First-principles data

Task: estimate the DFT (r2SCAN) result for the (110) surface of Ba$_{2}$ZnSi$_{2}$O$_{7}$ (space group C2/c, monoclinic) (O termination above O and Si, from the bulk band edges).
Answer: ionization potential 6.7 eV